Calculated properties

We ran r²SCAN+rVV10 on NbP₂NCl₁₂ in C2/c and found that its effective hole mass along a direction tilted 7° from the c axis is 5.9 mₑ and its hole effective mass mh* at 7° from the (100) normal is 35 mₑ.

When LiAgIn2Te4 in I-42m is calculated with r²SCAN+rVV10, the basal-plane hole effective mass is 0.50 mₑ and the hole effective mass along the c axis is 0.67 mₑ.

We ran r2SCAN on NaLi2AlF6 in R3 and found that its basal-plane hole effective mass is 39 mₑ and its hole effective mass along the c axis is 21 mₑ.

We ran r²SCAN+U on AgFeGe₂O₆ in C2/c and found that its b-axis hole mass mh,b is 6.0 mₑ, its hole effective mass at 21 degrees from the direction perpendicular to the ab plane is 11 mₑ and its hole mass 3° off [101̄] is 26 mₑ.